First-principles data

HSE06 + Boltzmann transport with a constant relaxation time run on B2 ScCd, r2SCAN structure (remark: the same calculation in r2SCAN missed its lab check on Hall coefficients for a constant mean free path) finished: ordinary low-field Hall coefficient R_H at 295 K (negative for electrons) = 1.13 ×10⁻¹⁰ m³/C
HSE06 + Boltzmann transport with a constant mean free path run on hexagonal Mg2Ga (P-62c, #190), r2SCAN structure (remark: the same calculation in r2SCAN missed its lab check) finished: ordinary Hall coefficient R_0 at 295 K in a weak field parallel to a (negative for electron-like carriers) = -0.132 ×10⁻¹⁰ m³/C, normal Hall coefficient at 295 K in a weak magnetic field parallel to c (negative for n-type conduction) = 2.25 ×10⁻¹⁰ m³/C, ordinary Hall coefficient R_0 in the weak-field limit at 295 K, averaged over directions (negative for electron-like carriers) = 0.661 ×10⁻¹⁰ m³/C
r2SCAN + Boltzmann transport with a constant relaxation time run on spinel CuRh2S4 (Fd-3m, #227), r2SCAN structure (remark: this method missed its lab check on Hall coefficients for a constant mean free path; the mean Hall coefficient's sign depends on the scattering that is assumed) finished: ordinary low-field Hall coefficient R_H at 295 K (negative for electrons) = -1.29 ×10⁻¹⁰ m³/C
PBEsol + Boltzmann transport with a constant mean free path run on NiAs-type CuSn, r2SCAN structure (remark: the same calculation in r2SCAN missed its lab check) finished: ordinary Hall coefficient R_0 at 295 K in a weak field parallel to a (negative for electron-like carriers) = -0.466 ×10⁻¹⁰ m³/C, normal Hall coefficient at 295 K in a weak magnetic field parallel to c (negative for n-type conduction) = -0.980 ×10⁻¹⁰ m³/C, ordinary Hall coefficient R_0 in the weak-field limit at 295 K, averaged over directions (negative for electron-like carriers) = -0.637 ×10⁻¹⁰ m³/C
LAK + Boltzmann transport with a constant relaxation time run on tetragonal Ta5Ge3 (I4/mcm, #140), r2SCAN structure (remark: the same calculation in r2SCAN missed its lab check on Hall coefficients for a constant mean free path; the mean Hall coefficient's sign depends on the scattering that is assumed) finished: ordinary Hall coefficient R_0 at 295 K in a weak field parallel to a (negative for electron-like carriers) = -6.51 ×10⁻¹⁰ m³/C, normal Hall coefficient at 295 K in a weak magnetic field parallel to c (negative for n-type conduction) = 18.9 ×10⁻¹⁰ m³/C, ordinary Hall coefficient R_0 in the weak-field limit at 295 K, averaged over directions (negative for electron-like carriers) = 1.95 ×10⁻¹⁰ m³/C
PBEsol + Boltzmann transport with a constant mean free path run on hexagonal Zr2Ni12P7 (P-6, #174), r2SCAN structure (remark: the same calculation in r2SCAN missed its lab check; the mean Hall coefficient's sign depends on the scattering that is assumed; so anisotropic that a polycrystal's value can lie far from the mean) finished: ordinary Hall coefficient R_0 at 295 K in a weak field parallel to a (negative for electron-like carriers) = 5.08 ×10⁻¹⁰ m³/C, normal Hall coefficient at 295 K in a weak magnetic field parallel to c (negative for n-type conduction) = -5.96 ×10⁻¹⁰ m³/C, ordinary Hall coefficient R_0 in the weak-field limit at 295 K, averaged over directions (negative for electron-like carriers) = 1.40 ×10⁻¹⁰ m³/C
r2SCAN + SOC + Boltzmann transport with a constant mean free path run on orthorhombic TiNiAs (Pnma, #62), r2SCAN structure, axes b < a < c (remark: the same calculation in r2SCAN missed its lab check; a component's sign depends on the scattering that is assumed) finished: ordinary Hall coefficient R_0 at 295 K in a weak field parallel to a (negative for electron-like carriers) = 2.69 ×10⁻¹⁰ m³/C, ordinary Hall coefficient for B ∥ b and ω_cτ ≪ 1 at 295 K (R_H < 0 for electrons) = 0.929 ×10⁻¹⁰ m³/C, normal Hall coefficient at 295 K in a weak magnetic field parallel to c (negative for n-type conduction) = 0.017 ×10⁻¹⁰ m³/C, ordinary Hall coefficient R_0 in the weak-field limit at 295 K, averaged over directions (negative for electron-like carriers) = 1.21 ×10⁻¹⁰ m³/C
HSE06 + Boltzmann transport with a constant relaxation time run on C15 CaPd2 (Fd-3m), r2SCAN structure (remark: the same calculation in r2SCAN missed its lab check on Hall coefficients for a constant mean free path) finished: ordinary low-field Hall coefficient R_H at 295 K (negative for electrons) = -1.79 ×10⁻¹⁰ m³/C
PBEsol + Boltzmann transport with a constant relaxation time run on orthorhombic YPdGa2 (Cmcm, #63), r2SCAN structure, axes a < c < b (remark: the same calculation in r2SCAN missed its lab check on Hall coefficients for a constant mean free path) finished: ordinary Hall coefficient R_0 at 295 K in a weak field parallel to a (negative for electron-like carriers) = 2.16 ×10⁻¹⁰ m³/C, ordinary Hall coefficient for B ∥ b and ω_cτ ≪ 1 at 295 K (R_H < 0 for electrons) = 7.66 ×10⁻¹⁰ m³/C, normal Hall coefficient at 295 K in a weak magnetic field parallel to c (negative for n-type conduction) = 4.67 ×10⁻¹⁰ m³/C, ordinary Hall coefficient R_0 in the weak-field limit at 295 K, averaged over directions (negative for electron-like carriers) = 4.83 ×10⁻¹⁰ m³/C
r2SCAN + SOC + Boltzmann transport with a constant relaxation time run on Cu3Sn (P63/mmc), r2SCAN structure (remark: the same calculation in r2SCAN missed its lab check on Hall coefficients for a constant mean free path) finished: ordinary Hall coefficient R_0 at 295 K in a weak field parallel to a (negative for electron-like carriers) = 1.09 ×10⁻¹⁰ m³/C, normal Hall coefficient at 295 K in a weak magnetic field parallel to c (negative for n-type conduction) = 0.784 ×10⁻¹⁰ m³/C, ordinary Hall coefficient R_0 in the weak-field limit at 295 K, averaged over directions (negative for electron-like carriers) = 0.990 ×10⁻¹⁰ m³/C
r2SCAN + Boltzmann transport with a constant mean free path run on orthorhombic Ca4Ni4Ge3 (Cmcm, #63), r2SCAN structure, axes a < b < c (remark: this method missed its lab check; so anisotropic that a polycrystal's value can lie far from the mean) finished: ordinary Hall coefficient R_0 at 295 K in a weak field parallel to a (negative for electron-like carriers) = -26.6 ×10⁻¹⁰ m³/C, ordinary Hall coefficient for B ∥ b and ω_cτ ≪ 1 at 295 K (R_H < 0 for electrons) = 0.581 ×10⁻¹⁰ m³/C, normal Hall coefficient at 295 K in a weak magnetic field parallel to c (negative for n-type conduction) = 7.36 ×10⁻¹⁰ m³/C, ordinary Hall coefficient R_0 in the weak-field limit at 295 K, averaged over directions (negative for electron-like carriers) = -6.23 ×10⁻¹⁰ m³/C
r2SCAN + Boltzmann transport with a constant mean free path run on hexagonal ZrMoP (P-62m, #189), r2SCAN structure (remark: this method missed its lab check; the mean Hall coefficient's sign depends on the scattering that is assumed; the bands' parts of the mean Hall coefficient nearly cancel, so unequal scattering could change even its sign; so anisotropic that a polycrystal's value can lie far from the mean) finished: ordinary Hall coefficient R_0 at 295 K in a weak field parallel to a (negative for electron-like carriers) = 5.12 ×10⁻¹⁰ m³/C, normal Hall coefficient at 295 K in a weak magnetic field parallel to c (negative for n-type conduction) = -4.72 ×10⁻¹⁰ m³/C, ordinary Hall coefficient R_0 in the weak-field limit at 295 K, averaged over directions (negative for electron-like carriers) = 1.84 ×10⁻¹⁰ m³/C
HSE06 + Boltzmann transport with a constant mean free path run on orthorhombic LuZn2 (Imma, #74), r2SCAN structure, axes a < b < c (remark: the same calculation in r2SCAN missed its lab check) finished: ordinary Hall coefficient R_0 at 295 K in a weak field parallel to a (negative for electron-like carriers) = -2.00 ×10⁻¹⁰ m³/C, ordinary Hall coefficient for B ∥ b and ω_cτ ≪ 1 at 295 K (R_H < 0 for electrons) = 3.98 ×10⁻¹⁰ m³/C, normal Hall coefficient at 295 K in a weak magnetic field parallel to c (negative for n-type conduction) = 1.80 ×10⁻¹⁰ m³/C, ordinary Hall coefficient R_0 in the weak-field limit at 295 K, averaged over directions (negative for electron-like carriers) = 1.26 ×10⁻¹⁰ m³/C
r2SCAN + Boltzmann transport with a constant relaxation time run on delta-Ni5Ga3, r2SCAN structure, axes c < a < b (remark: this method missed its lab check on Hall coefficients for a constant mean free path; a component's sign depends on the scattering that is assumed) finished: ordinary Hall coefficient R_0 at 295 K in a weak field parallel to a (negative for electron-like carriers) = -0.327 ×10⁻¹⁰ m³/C, ordinary Hall coefficient for B ∥ b and ω_cτ ≪ 1 at 295 K (R_H < 0 for electrons) = -2.16 ×10⁻¹⁰ m³/C, normal Hall coefficient at 295 K in a weak magnetic field parallel to c (negative for n-type conduction) = 1.09 ×10⁻¹⁰ m³/C, ordinary Hall coefficient R_0 in the weak-field limit at 295 K, averaged over directions (negative for electron-like carriers) = -0.466 ×10⁻¹⁰ m³/C
PBEsol + Boltzmann transport with a constant relaxation time run on tetragonal CaGaN (P4/nmm, #129), r2SCAN structure (remark: the same calculation in r2SCAN missed its lab check on Hall coefficients for a constant mean free path; so anisotropic that a polycrystal's value can lie far from the mean) finished: ordinary Hall coefficient R_0 at 295 K in a weak field parallel to a (negative for electron-like carriers) = -10.3 ×10⁻¹⁰ m³/C, normal Hall coefficient at 295 K in a weak magnetic field parallel to c (negative for n-type conduction) = -0.437 ×10⁻¹⁰ m³/C, ordinary Hall coefficient R_0 in the weak-field limit at 295 K, averaged over directions (negative for electron-like carriers) = -7.04 ×10⁻¹⁰ m³/C
PBEsol + Boltzmann transport with a constant relaxation time run on orthorhombic ZrTi2O (Cmmm, #65), r2SCAN structure, axes c < a < b (remark: the same calculation in r2SCAN missed its lab check on Hall coefficients for a constant mean free path; the mean Hall coefficient's sign depends on the scattering that is assumed) finished: ordinary Hall coefficient R_0 at 295 K in a weak field parallel to a (negative for electron-like carriers) = -2.39 ×10⁻¹⁰ m³/C, ordinary Hall coefficient for B ∥ b and ω_cτ ≪ 1 at 295 K (R_H < 0 for electrons) = 4.37 ×10⁻¹⁰ m³/C, normal Hall coefficient at 295 K in a weak magnetic field parallel to c (negative for n-type conduction) = -2.19 ×10⁻¹⁰ m³/C, ordinary Hall coefficient R_0 in the weak-field limit at 295 K, averaged over directions (negative for electron-like carriers) = -0.071 ×10⁻¹⁰ m³/C